DFT results

- bare monoclinic HfO2(-111), reaction Hf* + CF3COOH(g) → Hf(CF3COO)* + H* (on O) at a top Hf atom (originally bonded to 6 O), 1.31 nm² cell: rev-vdW-DF2//r²SCAN+rVV10 (remark: not checked against measurements) reaction energy of the ligand's uptake -2.66 eV
- corundum (Al2O3), interstitial Fe (Fe_{i}), charge +3, spin 1/2, about Ci symmetry, nucleus: O with 1 Fe at 1.88 Å and 4 Al at 1.91 to 2.15 Å, 1.88 Å from the atom with the most spin, mean of 2 alike: r²SCAN on HSE06 geometries quadrupole coupling eQVzz/h of ¹⁷O -3.06 MHz, net spin on the atom (in its Voronoi cell) 0.009 electrons
- one vanadium atom on an unsupported 1T-HfSe2 monolayer with two selenium vacancies, one on each side, at the closest possible distance, in its most strongly bound position: r²SCAN+rVV10 (remark: the spin state depends on the k-mesh) Hirshfeld moment of V 3.23 μB, net spin moment 3 μB
- Co_Si substitutional defect at the coincidence interface formed by the Si-terminated (111) surfaces of CoSi2 and zinc-blende SiC, one antisite in an interface area of 1.10 nm², surface-cell ratio 9:13, relative rotation 13.9°, mismatch accommodated in SiC (1.5%, 1.5%): r²SCAN (remark: not checked against measurements; an idealized interface, with no sites tried inside the SiC) free-surface segregation energy from a substitutional site in bulk CoSi2 (negative if bound) (antisite atom on the CoSi2 fracture surface) -1.00 eV